Simulation summary

monoclinic CrCuTe4 (space group P2/m), +3% biaxial strain in (100), no Poisson relaxation by PBEsol → density of electronic states g(E) within roughly 0.2 eV on either side of the Fermi level 0.403 states/eV per atom, spin polarisation near the Fermi level -35.51 %, largest atomic spin magnetic moment 2.762 μB, strain-induced change in total energy 13.31 meV atom⁻¹, mean in-plane stress σ∥ (positive = tensile) 2.703 GPa
trigonal NaPbIrH6 (space group P3m1) by PBEsol+SOC (remark: doubtful: it includes the strain energy of another functional's geometry) → enthalpy of formation -0.13 eV per atom